Simulation summary

free-standing (100) slab of monoclinic (P21/c) Hf₀.₅Zr₀.₅O₂ with 6 cation layers, alternating Hf and Zr planes, +1.5% biaxial strain, clean surfaces / r²SCAN+rVV10 (remark: not checked against measurements) / mean bond length of O bound to 2 cations (at the surface) 1.97 Å / mean Bader charge of O bound to 2 cations (at the surface) -1.21 e / mean bond length of O bound to 4 cations (at the surface) 2.26 Å / mean Bader charge of O bound to 4 cations (at the surface) -1.38 e
non-crystalline Ga-Zn oxide of metal composition Ga:Zn = 1:5, O atom (bonded to 1 Ga and 2 Zn at 1.79 to 1.93 Å), non-defective cell, melt-quench realization 2 / r²SCAN (remark: such values missed their lab check; a learned potential made the glass) / quadrupole coupling C_Q of ¹⁷O -3.60 MHz / field-gradient asymmetry η 0.64